{"formula": "LiCr5Se8", "sg": "C2/m, monoclinic", "xc": "r2SCAN", "computed minimum direct band gap [eV]": 0.43}
{"formula": "Ti3CoB2", "sg": "P3m1, trigonal", "xc": "r2SCAN", "largest local moment [Bohr magnetons]": 1.65, "saturation magnetisation μ_0M_s [T]": 0.00, "modulus of the electron spin polarization P(EF) [%]": 0.0, "energy advantage of parallel spin alignment over the best alternative arrangement [meV per magnetic atom]": -67.1}
{"formula": "LiGeCl3", "sg": "P2_13, cubic", "xc": "r²SCAN+rVV10", "formation enthalpy [eV atom⁻¹]": -1.4}
{"formula": "TlSmTe2", "sg": "R-3m", "xc": "the free ion's multiplets", "μ_eff (free f ion, 300 K) [Bohr magnetons]": 1.6}
{"formula": "TlYZr2S6", "sg": "P63/mcm", "xc": "r²SCAN+rVV10", "mass per unit volume [g/cm3]": 3.98, "formation energy ΔEcp relative to the most competing phases [meV per atom]": 43, "energy of cohesion [eV atom⁻¹]": 5.45}
{"formula": "alpha-Hg3S2Cl2", "sg": "I2_13, cubic", "xc": "HSE06", "computed Eg [eV]": 3.1, "observed": "band gap 2.56 eV (indirect)"}
{"formula": "Pt3Bi2S2", "sg": "I2_13, cubic", "xc": "PBE", "magnetic moment [μ_B/atom]": 0.0}
{"formula": "Ni7Pd", "sg": "P4/mmm", "xc": "r2SCAN", "mass per unit volume [g/cm3]": 9.65, "formation energy ΔEcp relative to the most competing phases [meV per atom]": 28, "energy of cohesion [eV atom⁻¹]": 4.56, "DOS at EF [per eV per atom]": 1.21}